Calculated properties

Crystal; Symmetry; Case; Functional; Remark; Result
perovskite BaTiO3/BaZrO3 (111) superlattice; -; 2 and 2 cation planes in turn, stress-free, space group Cm; r²SCAN+rVV10; not checked against measurements; "average Ba–ligand bond length 2.890 angstrom; length of the shortest bond to any barium atom 2.791 angstrom; CN_eff(Ba) 11.9; max. Ba displacement from ideal site 0.10 angstrom; average Ti–ligand bond length 1.985 angstrom; length of the shortest bond to any titanium atom 1.915 angstrom"
Cr at the Σ5 (210)[001] symmetric tilt grain boundary in fcc Rh; -; substituting for Rh 1.2 Å from the boundary plane, one solute atom per 0.81 nm²; r2SCAN; this method missed its lab check; segregation energy relative to a substitutional site in bulk Rh (negative = favorable segregation) -0.08 eV
β-Si3N4(10-10) carrying NH2 at 4.5 per nm² and NH at 4.5 per nm², with 1.5 NH2 per nm² converted to Cl; -; 1.32 nm² cell; r²SCAN+rVV10; -; "E_HOMO of the slab's top half (vs. vacuum level) -5.31 eV; lowest unoccupied eigenvalue of the upper half of the slab, aligned to the vacuum level -0.92 eV"
monoclinic HfO2; -; W_i, net spin 0 μB at charge +4 and 1 μB at charge +3; DD-r²SCAN; "the spin is unsure; an unsure charge correction"; "mass-weighted displacement ΔQ between charge states +4 and +3 2.39 amu^½ Å; largest atomic displacement between the +4 and +3 charge states 0.14 angstrom"
gaseous MnCp(CO)2(N2); -; name: dicarbonyl(cyclopentadienyl)(dinitrogen)manganese; ωB97M-V//ωB97X-D3(BJ); not checked against measurements; "vertical IP 7.30 eV; vertical detachment energy of the anion (weakly bound fragments) 1.60 eV"
GaP; F-43m; undissociated screw dislocation with interstitial Li at its core,, Burgers vector 1/2⟨110⟩, line along ⟨110⟩, core structure: glide set, reconstructed with a double period, one defect per 15.4 Å of line; r2SCAN; -; "dNN(Li) at the dislocation core, q = -1 2.43 angstrom; Löwdin atomic charge of Li at the dislocation core (defect charge state -1) 0.76 e; separation between the most favourable binding site and the centre of the dislocation core in charge state -1 1.2 angstrom; excess Voronoi volume, in the undecorated dislocation core, of the lowest-energy site for defect charge -1 4.7 %"
the reaction Ni(dmap)2(g) + 5 AlH3(N(CH3)3)(g) → NiAl3(s) + 2 AlH2(dmap)(g) + 5 N(CH3)3(g) + 11/2 H2(g); -; dmap: 1-dimethylamino-2-propoxide; rev-vdW-DF2; this method missed its lab check, putting depositions too far uphill; "reaction energy without zero-point or thermal corrections -3.92 eV; reaction free energy ΔG(T = 200 °C, pi = 1 bar for each gas) -8.19 eV; reaction free energy ΔG(T = 300 °C, pi = 1 bar for each gas) -9.00 eV; reaction free energy ΔG(T = 400 °C, pi = 1 bar for each gas) -9.83 eV"
beta-Ga2O3; -; Fe_Ga–H_i pair, charge 0, spin 2, on the Ga site with 6 O at a mean 2.00 Å, about C1 symmetry, nucleus: Ga with 4 O at 1.81 to 1.86 Å, 3.38 Å from the atom with the most spin; r²SCAN on HSE06 geometries; "the isotropic part lacks core polarization; in a test radical the isotropic part was over 25% off the all-electron value"; "isotropic hf interaction constant a of ⁶⁹Ga 12.4 MHz; dipolar hyperfine coupling T(⁶⁹Ga) (A∥ = A_iso + 2T) 0.72 MHz"
[Ga(C6H19N4)(OH)(H2O)2]³⁺ in aqueous solution; -; "octahedral, singlet, ligand bound by 3 amine N, protonated at amine N; ligand, in any protonation state: triethylenetetramine"; B3LYP-D4/C-PCM with 12 explicit outer waters; -; "average Ga–N(amino) bond distance 2.125 angstrom; mean Ga–O(hydroxido) bond length 1.894 angstrom; average Ga–O distance to the coordinated water molecules 2.060 angstrom; hydrogen-bond number NHB (donor: solute, acceptor: outer waters) 10; nHB accepted from outer-shell waters 1"
a single Mn adatom on bare ZrN(100); -; -; RPBE; "the same calculation in r2SCAN+rVV10 missed its lab check on barriers; the program warned about an electronic state"; adatom migration barrier for hopping in the most favorable direction 0.458 eV
W2N; I41/amd; free-standing [110] nanowire (d = 0.48 nm), 9 atoms per repeat, as W6N3; RPBE on rescaled r²SCAN geometries; "this method missed its lab check on elements' work functions; partly reconstructed from the ideal cut"; work function Φ 3.79 eV
(001)-oriented polar orthorhombic Hf0.5Zr0.5O2 (space group Pca2_1) between short-circuited (110)-oriented molybdenum electrodes; -; 8 cation planes thick, ordered alloy, bcc Mo strained to fit the film, abrupt single-domain model, polarization counted from cubic fluorite, with Mo in place of all the outermost cations and 1 O added for each outermost cation at its top interface, polarized toward the top interface, planes counted from the interface that the polarization points away from; r²SCAN+rVV10; not checked against measurements; "mean QTAIM charge of the cations in cation plane 7 2.65 e; mean QTAIM charge of the cations in cation plane 8 1.87 e"